First-principles data

| compound | case | theory | remark | ¹⁷O nuclear quadrupole coupling e²Qq/h [MHz] | Voronoi spin population of the atom [electrons] |
|---|---|---|---|---|---|
| alpha-quartz SiO2 | Si-site vacancy (VSi), charge -3, spin 1/2, about C1 symmetry, nucleus: O with 2 Si at 1.59 to 1.65 Å, 4.97 Å from the atom with the most spin | r2SCAN on HSE06 geometries | HSE06, which gave the structure, may spread the hole too far | -5.25 | 0.015 |